SevenNet-0 (machine-learned potential) run on ordered AlAs0.5Sb0.5 (space group R3m), neutral Sb-on-Al antisite (next to 3 As and 1 Sb), 28-atom supercell, referenced to the pure elements finished: formation energy = 1.24 eV
PBEsol run on ordered Sr0.5Ca0.5F2 (space group R-3m) finished: ΔE_f = -3.95 eV/atom
PET-OMat-S (machine-learned potential) run on GeSi3C3Sn (space group P3m1), (11-20) surface, 6.7 Å film finished: specific surface energy = 1.03 J/m2
PBE+D3 run on LiC (space group Immm), Mg at the Li position, biaxial ε_∥ = -1.5% on (100), 25% Mg finished: calculated largest gap near E_F = 2.629 eV, calculated HOMO-LUMO gap = 0.000 eV